First-principles data

Q: What does r2SCAN give for WPtNi2Al4 in R3m (+0.75% uniaxial strain along [11-20])?
A: The volume per atom is 13 Å3/atom.

Q: What does AM05 give for LiLaSe2 in R-3m (remark: without LO-TO splitting)?
A: The highest phonon wavenumber at q = 0 (without LO–TO splitting) is 261 cm^-1.

Q: What does PBEsol give for Gd2NiZn3 in Pmm2 (+1.5% uniaxial strain along [010], other dimensions held)?
A: The density of states within about 0.2 eV of the Fermi energy is 0.797 states/eV per atom, the spin polarization P close to the Fermi level is 0.47 %, the maximum site-projected spin moment is 6.839 Bohr magnetons, the total energy per atom referenced to zero strain is 1.609 meV/atom and the uniaxial stress (tension positive) is 2.020 GPa.

Q: What does r2SCAN give for MnCoZn4 in Immm?
A: The volume per atom is 13 Å3/atom.

Q: What does SevenNet-l3i5 (machine-learned potential) give for cubic perovskite BaNpO3?
A: The polycrystalline longitudinal sound velocity is 4.781 km/s, the transverse sound velocity v_t of the polycrystalline aggregate is 2.469 km/s and the elastic-constant Debye temperature T_D is 317.8 K.

Task: estimate the PBEsol result for Ga3LaNi in I4mm, #107 (ε_[001] = -0.75%, uniaxial).
Answer: volume per atom 18 Å3/atom

Q: What does SevenNet-0 (machine-learned potential) give for Ag2AlZn5 in I4/mmm, #139 (initial structure: I4mm)?
A: The volume per atom is 16 Å3/atom.

Task: estimate the r2SCAN+rVV10 result for F7SrTa in P21/m, #11.
Answer: computed band gap 6.2 eV

Q: What does CAM-B3LYP give for AgAlSe4Ti in I-4, #82?
A: The computed minimum direct energy gap is 5.080 eV and the median optical transition energy E_med is 8.473 eV.

Q: What does r2SCAN give for Ag5Pt3 in Cmmm, #65?
A: The theoretical density is 14.25 g/cm3, the average nearest-neighbour interatomic distance is 2.802 angstrom, the lattice parameter a is 7.971 angstrom, the lattice constant b is 8.256 angstrom, the lattice constant c is 3.984 angstrom and the ⟨d_NN⟩ (Ag site, 12-fold coordination) is 2.854 angstrom.

Q: What does r2SCAN give for GeP4SnTl2 in Fmm2, #42?
A: The density of states within about 0.2 eV of the Fermi energy is 0.184 states/eV per atom.

Task: estimate the rigid-ion Morse (force field) result for O5Sr4Zn in I4/m, #87.
Answer: volume per atom 15 Å3/atom

Q: What does B3LYP give for CuCaAlSe3 in Cm?
A: The computed band gap is 2.2 eV.

Q: What does HSE06 give for CaF2I2Rb2 in I4/mmm, #139?
A: The computed band gap is 5.3 eV.

Q: What does mTASK give for AsCuSeTe in R-3m, #166?
A: The computed minimum direct energy gap is 0.873 eV.

Q: What does PET-OMAD-S (machine-learned potential) give for AlBIn5N7 in R3m, #160?
A: The heat of formation is 0.2 eV/atom.

Q: What does PET-MAD-S 1.6 (machine-learned potential) give for Ag2CdSiSTe3 in Cm (Cm order with 50% unlike pairs)?
A: The volume per atom is 29 Å3/atom.

Q: What does r2SCAN give for Ge7Si in Cm, #8 (+2.25% strain along [100], no Poisson relaxation)?
A: The computed minimum direct energy gap is 0.392 eV.

Q: What does PBEsol give for Re3Si in Fm-3m?
A: The elastic stiffness c44 is 56.56 GPa, the Voigt-Reuss-Hill Poisson ratio ν_VRH is 0.427, the polycrystalline longitudinal sound velocity is 4.805 km/s, the transverse sound velocity v_t of the polycrystalline aggregate is 1.715 km/s and the elastic-constant Debye temperature T_D is 241.0 K.

Q: What does PBEsol give for CuHfIr2 in P4/mmm, #123?
A: The density of states within about 0.2 eV of the Fermi energy is 0.794 states/eV per atom, the mean Fermi velocity ⟨v_F⟩ is 3.194 10⁵ m/s, the Voigt–Reuss–Hill shear modulus is 114.8 GPa, the Hill Young's modulus E_H is 299.0 GPa, the elastic stiffness c11 is 370.4 GPa and the elastic stiffness c12 is 181.0 GPa.

Q: What does HISS give for CaGe2Rh3 in P6/mmm, #191 (-3% strain along [0001], no Poisson relaxation)?
A: The total energy per atom referenced to zero strain is 15.89 meV/atom and the uniaxial stress (tension positive) is -10.58 GPa.

Task: estimate the r2SCAN result for O9V4 in Pnma, #62 (ε_[010] = +1%, uniaxial).
Answer: largest O–ligand distance in the first coordination shell 2.004 angstrom and mean ε_trans -0.504 %

Task: estimate the r2SCAN result for AuH2KS2 in Pm, #6.
Answer: computed band gap 1.5 eV

Task: estimate the GAM result for KSe4TaTl2 in I-42m, #121.
Answer: volume per atom 35 Å3/atom

Task: estimate the HSE06 result for Ag3AuZn in Cm, #8 (ordered Cm structure with 100% unlike-atom pairs).
Answer: density of states within about 0.4 eV of the Fermi energy 0.227 states/eV per atom

Task: estimate the PBEsol result for stannite Cu2CdSiTe4 in I-42m (-3% biaxial strain in the (100) plane).
Answer: volume per atom 27 Å3/atom

Q: What does MS0 give for Fe2Si8As3P5 in P1 (P1 order with 58% unlike pairs) (remark: doubtful: it includes the strain energy of another functional's geometry)?
A: The heat of formation is -0.2 eV/atom.

Q: What does PBEsol give for Al2Ga4N5P in Cm, #8 (under 6 GPa)?
A: The power reflection coefficient at 589 nm is 22.27 %, the 589 nm refractive index is 2.781, the 589 nm extinction coefficient is 0.121, the 193 nm refractive index is 2.785 and the 193 nm extinction coefficient is 1.891.

Q: What does WC give for Ir4Mg2Si4Sr in I-42m, #121 (under 7.5 GPa)?
A: The density of states within about 0.4 eV of the Fermi energy is 0.374 states/eV per atom.

Task: estimate the PET-OMat-S (machine-learned potential) result for In2S2ScSi in C2/c, #15.
Answer: volume per atom 22 Å3/atom

Task: estimate the RPA@PBEsol result for L12 PtNi3 in Pm-3m (spins ferromagnetic) (remark: doubtful: it includes the strain energy of another functional's geometry).
Answer: heat of formation -0.1 eV/atom

Q: What does r2SCAN+rVV10 give for RuSn4 in P3121?
A: The heat of formation is -0.1 eV/atom.